## H2PtO2 in P-3m1, in the unit cell of H2NiO2
rev-vdW-DF2 results
near-Fermi-level density of states (DOS, window half-width ≈ 0.2 eV): 0.818 states/eV per atom